compound  case  method  remark  average bond length d_avg of surface O coordinated to 2 metal atoms [angstrom]  ⟨q_Bader⟩ of surface O_2c [e]  average bond length d_avg of surface O coordinated to 4 metal atoms [angstrom]  ⟨q_Bader⟩ of surface O_4c [e]
free-standing (110) slab of tetragonal (P42/nmc) HfO₂ with 2 cation layers  indexed on a 3.6 × 3.6 × 5.2 Å cell, in-plane lattice relaxed, with areas as cut, bare  r2SCAN+rVV10  not checked against measurements; the film left that phase as it relaxed, and what it became depends on the search  1.95  -1.22  2.21  -1.37